Simulation summary

[r²SCAN+rVV10] hexagonal Nb2AlC(0001)/fcc Pd(111): interfacial work of separation = 5.43 J m⁻², minimum distance across the interface d_min = 2.47 Å, contact potential difference Φ(Nb2AlC) − Φ(Pd) = -0.537 eV
[r²SCAN+rVV10] Fe(110) on SrO-ended SrTiO3(001) (cubic perovskite structure): equilibrium interfacial distance d0 = 2.38 Å